DFT results

| formula | space group | case | theory | remark | result | experimental value |
|---|---|---|---|---|---|---|
| In4AlP2As3 | C2, #5 | (100) slab, 14.0 Å thick film | PET-OMAD-S (machine-learned potential) | - | surface energy 0.85 J/m² | - |
| Cd2Zn3S3Se2 | R3m, #160 | - | LDA | - | lattice constant a 3.929 Å; lattice constant c 48.95 Å; density 5.139 g/cm³; mean distance to the nearest neighbour 2.365 Å; shortest distance between two atoms 2.287 Å | - |
| RhCo2 | Immm, #71 | (010) slab, 3.6 Å thick film | PBE | - | work function 4.56 eV | - |
| silver diphosphide (AgP2) | P21/c, #14 | (001) slab, 7.2 Å thick film | PBE | - | electron affinity 4.96 eV | - |
| MgZn2O3 | Cm | neutral Zn vacancy (site 2 of 4), 24-atom cell | LDA | - | net spin moment of the cell 1.903 μB; largest spin moment on one atom 0.306 μB | - |
| Ga2Al3InP4As2 | Cm, #8 | - | PBE | - | calculated band gap 1.50 eV | - |
| IrPt | C2/m, #12 | (100) slab, 18.0 Å thick film | rev-vdW-DF2 | - | density of states within about 0.2 eV of the Fermi level 1.359 states/eV per atom | - |
| Mg2CdZnO4 | R3m, #160 | (11-20) slab, 6.2 Å thick film | vdW-DF | - | ionization energy 5.12 eV | - |
| titanium nitride (TiN) | - | (110) slab, 5.9 Å thick film | PBE | - | work function 3.23 eV | TiN (Fm-3m): work function 4.7 eV |
| IrPd2NiGe2 | P4/nmm | - | PBEsol | without LO-TO splitting | highest zone-center phonon 290 cm⁻¹ | - |
| CoPd | C2/m, #12 | (001) slab, 13.1 Å thick film | PBEsol | - | mean distance to the nearest neighbour 2.496 Å; distance between the film's outermost nuclei 11.69 Å; shortest distance between two atoms 2.431 Å | - |
| NbMn | Cmmm, #65 | (010) slab, 6.7 Å thick film | LDA | doubtful: it includes the strain energy of another functional's geometry | surface energy 2.58 J/m² | - |